compound  space group  system  method  remark  ionization energy [eV]
tetragonal CuGaAl4Se8 (001) surface  No. 111  terminated by a half layer of Cu over 2 Se, from the bulk band edges  HSE06  -  5.83
orthorhombic Sm3InS6 (110) surface  No. 58  terminated by InS2 (out of In2S2) over S, from the bulk band edges  r2SCAN  4f levels left out  6.30